compound  space group  measured  functional  result
Tl₄In₂Cr₃Ti₃Se₁₆  #2  -  r2SCAN  ρ_calc 5.71 g cm⁻³; E_coh per atom 3.64 eV per atom; N(EF) 0.295 per eV per atom
Sc3V6C8  P31m  -  r2SCAN  ρ_calc 4.98 g cm⁻³; formation energy ΔEcp relative to the most competing phases 31 meV per atom; E_coh per atom 6.57 eV per atom; N(EF) 0.24 per eV per atom
Cu4Mg7InAl4Se16  P-4  -  r2SCAN  ρ_calc 4.07 g cm⁻³; formation energy ΔEcp relative to the most competing phases 56 meV per atom; E_coh per atom 3.66 eV per atom
cadmium sulfide  #194  CdS (P63mc): cohesive energy = 132 kcal/mol; CdS (greenockite, P63mc): density = 4.9 g/cm³ (298 K, specific gravity)  r²SCAN+rVV10  ρ_calc 5.03 g cm⁻³; E_coh per atom 2.92 eV per atom
Y₃C₄I₂  #36  -  rev-vdW-DF2  ρ_calc 5.10 g cm⁻³; formation energy ΔEcp relative to the most competing phases 39 meV per atom; N(EF) 0.22 per eV per atom
LiNbO3-type MgTiO3  R3c  MgTiO3 (geikielite, R-3): density = 4.05 g/cm³ (natural mineral, specific gravity)  r2SCAN  ρ_calc 3.92 g cm⁻³; formation energy ΔEcp relative to the most competing phases 21 meV per atom; E_coh per atom 6.20 eV per atom
Ni₅Pt₄  #12  -  r2SCAN  ρ_calc 15.18 g cm⁻³; E_coh per atom 5.20 eV per atom; N(EF) 0.714 per eV per atom
Cu₆AuO₈  #71  -  r2SCAN  ρ_calc 6.79 g cm⁻³; formation energy ΔEcp relative to the most competing phases 16 meV per atom; E_coh per atom 3.93 eV per atom; N(EF) 0.16 per eV per atom